Computed values

r2SCAN meta-GGA run on H_i near the interfaces of ZrO2 with a SiO2 interlayer on Si(001), 2.0 Å into amorphous ZrO2 from interface 3 (the second SiO2/ZrO2 interface), bonded to 1 O at charge +1 and to 2 Zr at charge -1 (remark: one site in one model; shallow levels aren't counted; its depth differs with its charge) finished: stable charge state q for EF = EV (Si) = 1 e, thermodynamically stable charge state for EF at the Si CBM = -1 e
HSE06 hybrid DFT run on regular Si-Si bond with added OH near the interface of nitrided SiO2 on Si(001), depth in Si = 1.2 Å, relative to interface 1 (remark: one site in one model; shallow levels aren't counted; a lower structure may be missing) finished: stable charge state q for EF = EV (Si) = 1 e, thermodynamically stable charge state for EF at the Si CBM = -1 e
HISS run on an N dangling bond (backed by two Si) near the interface of Si3N4 on Si(001), 0.6 Å into the Si from interface 1 (remark: one site in one model; shallow levels aren't counted) finished: stable charge state q for EF = EV (Si) = 0.00 e, thermodynamically stable charge state for EF at the Si CBM = -1 e
HSE06 hybrid DFT run on P on Si's site with added H near the interface of HfO2/SiO2 on Si(001), 3.1 Å below the upper SiO2/Si(001) interface (interface 1), in the Si (remark: one site in one model; shallow levels aren't counted; the passivant doesn't stay bonded at the defect) finished: stable charge state q for EF = EV (Si) = 2 e, thermodynamically stable charge state for EF at the Si CBM = 0.00 e